Calculated properties

rev-vdW-DF2 gives B3Ru2 [P63/mmc, no. 194] (remark: not checked against measurements) a G_f at 200 °C (harmonic phonon calculation) of -0.331 eV atom⁻¹, a G_f at 300 °C (harmonic phonon calculation) of -0.330 eV atom⁻¹ and a G_f at 400 °C (harmonic phonon calculation) of -0.330 eV atom⁻¹. rev-vdW-DF2 gives P3V4 [Cmcm, no. 63] (remark: not checked against measurements) a free energy of formation from the elements (solid V + black phosphorus) at 200 °C, harmonic approximation of -0.830 eV atom⁻¹, a free energy of formation from the elements (solid V + black phosphorus) at 300 °C, harmonic approximation of -0.822 eV atom⁻¹ and a free energy of formation from the elements (solid V + black phosphorus) at 400 °C, harmonic approximation of -0.814 eV atom⁻¹. RPBE//rev-vdW-DF2 predicts that r-Al2Ti (remark: not checked against measurements) has a G_f at 200 °C (harmonic phonon calculation) of -0.390 eV atom⁻¹, a G_f at 300 °C (harmonic phonon calculation) of -0.383 eV atom⁻¹ and a G_f at 400 °C (harmonic phonon calculation) of -0.377 eV atom⁻¹. optB88-vdW//rev-vdW-DF2 gives NbI3 [P63/mcm] (remark: not checked against measurements; has imaginary modes; open d shells are described poorly without a U) a Δ_fG at T = 200 °C, harmonic, referenced to Nb(s) + I2(g) at p(I2) = 1 bar of -0.512 eV atom⁻¹, a Δ_fG at T = 300 °C, harmonic, referenced to Nb(s) + I2(g) at p(I2) = 1 bar of -0.454 eV atom⁻¹ and a Δ_fG at T = 400 °C, harmonic, referenced to Nb(s) + I2(g) at p(I2) = 1 bar of -0.398 eV atom⁻¹. rev-vdW-DF2 predicts that VAl10 [Fd-3m] (remark: not checked against measurements) has a G_f at 200 °C (harmonic phonon calculation) of -0.086 eV atom⁻¹, a G_f at 300 °C (harmonic phonon calculation) of -0.083 eV atom⁻¹ and a G_f at 400 °C (harmonic phonon calculation) of -0.080 eV atom⁻¹. rev-vdW-DF2 gives tetragonal BMo (remark: not checked against measurements) a G_f at 200 °C (harmonic phonon calculation) of -0.516 eV atom⁻¹, a G_f at 300 °C (harmonic phonon calculation) of -0.516 eV atom⁻¹ and a G_f at 400 °C (harmonic phonon calculation) of -0.517 eV atom⁻¹. rev-vdW-DF2 predicts that F5Ta [C2/m, no. 12] (remark: not checked against measurements; has imaginary modes) has a Δ_fG at T = 200 °C, harmonic, referenced to Ta(s) + F2(g) at p(F2) = 1 bar of -2.968 eV atom⁻¹, a Δ_fG at T = 300 °C, harmonic, referenced to Ta(s) + F2(g) at p(F2) = 1 bar of -2.905 eV atom⁻¹ and a Δ_fG at T = 400 °C, harmonic, referenced to Ta(s) + F2(g) at p(F2) = 1 bar of -2.842 eV atom⁻¹. RPBE//rev-vdW-DF2 predicts that CrB-type HfAl [Cmcm] (remark: not checked against measurements) has a G_f at 200 °C (harmonic phonon calculation) of -0.379 eV atom⁻¹, a G_f at 300 °C (harmonic phonon calculation) of -0.374 eV atom⁻¹ and a G_f at 400 °C (harmonic phonon calculation) of -0.370 eV atom⁻¹. r2SCAN+rVV10//rev-vdW-DF2 gives TiBr2 [P-3m1] (remark: not checked against measurements; has imaginary modes; open d shells are described poorly without a U) a Δ_fG at T = 200 °C, harmonic, referenced to Ti(s) + Br2(g) at p(Br2) = 1 bar of -1.211 eV atom⁻¹, a Δ_fG at T = 300 °C, harmonic, referenced to Ti(s) + Br2(g) at p(Br2) = 1 bar of -1.156 eV atom⁻¹ and a Δ_fG at T = 400 °C, harmonic, referenced to Ti(s) + Br2(g) at p(Br2) = 1 bar of -1.102 eV atom⁻¹. RPBE//rev-vdW-DF2 gives Co2Si [Pnma] (remark: not checked against measurements; a lower electronic state may exist) a G_f at 200 °C (harmonic phonon calculation) of -0.392 eV atom⁻¹, a G_f at 300 °C (harmonic phonon calculation) of -0.391 eV atom⁻¹ and a G_f at 400 °C (harmonic phonon calculation) of -0.390 eV atom⁻¹. RPBE//rev-vdW-DF2 gives Sc7Cl12 [R-3] (remark: not checked against measurements; has imaginary modes; its phonons are doubtful; open d shells are described poorly without a U) a Δ_fG at T = 200 °C, harmonic, referenced to Sc(s) + Cl2(g) at p(Cl2) = 1 bar of -1.414 eV atom⁻¹, a Δ_fG at T = 300 °C, harmonic, referenced to Sc(s) + Cl2(g) at p(Cl2) = 1 bar of -1.363 eV atom⁻¹ and a Δ_fG at T = 400 °C, harmonic, referenced to Sc(s) + Cl2(g) at p(Cl2) = 1 bar of -1.312 eV atom⁻¹. RPBE//rev-vdW-DF2 gives Al4W [Cm, no. 8] (remark: not checked against measurements) a G_f at 200 °C (harmonic phonon calculation) of -0.122 eV atom⁻¹, a G_f at 300 °C (harmonic phonon calculation) of -0.119 eV atom⁻¹ and a G_f at 400 °C (harmonic phonon calculation) of -0.115 eV atom⁻¹.